With ωB97M-V/SMD//B3LYP-D4, we obtain for the third transition state in the aqueous cleavage of the Si-Si bond of Si(OSiH3)(SiH3)(OH)-SiH3 (a cluster model of silicon with oxygen) by water (3 further explicit waters, in pure water, associative path; at this point: H transfer) a net atomic charge of the silicon centre from intrinsic atomic orbitals of 1.52 e and an IAO partial charge of the leaving silicon atom of -0.07 e.